Calculated properties

crystal; system; theory; remark; thermochemical threshold E_th(0 K) [eV]
gas-phase ion-pair formation e⁻ + PdH(hfac) → PdH⁺ + hfac⁻ + e⁻; hfac: hexafluoroacetylacetonato; r2SCAN-D4//ωB97X-D3(BJ); not checked against measurements; 7.88
the gas-phase dissociative electron attachment e⁻ + Sc(NMe2)3 → Sc(NMe2)2⁻ + NMe2; -; r2SCAN-D4//ωB97X-D3(BJ); not checked against measurements; 3.06
the gas-phase dissociative electron attachment e⁻ + YCl2(NiPr2) → YCl2 + NiPr2⁻; -; ωB97M-V//ωB97X-D3(BJ); not checked against measurements; 3.23
gas-phase dissociative ionization e⁻ + Sn(iPr)(NMe2) → Sn(iPr) + NMe2⁺ (rearranged) + 2 e⁻; -; CCSD(T)//ωB97X-D3(BJ); not checked against measurements; 8.57
gas-phase dissociative electron attachment e⁻ + SbMe2(NiPr2) → SbMe(NiPr2) + CH3⁻; -; r2SCAN-D4//ωB97X-D3(BJ); not checked against measurements; 2.33
gas-phase dissociative ionization e⁻ + Sn(allyl)Me3 → Sn(allyl)Me2 + CH3⁺ + 2 e⁻; -; CCSD(T)//ωB97X-D3(BJ); not checked against measurements; 12.77
gas-phase dissociative electron attachment e⁻ + SbCl3(NMe3) → SbCl2(NMe3) + Cl⁻; -; ωB97M-V//ωB97X-D3(BJ); not checked against measurements; -0.10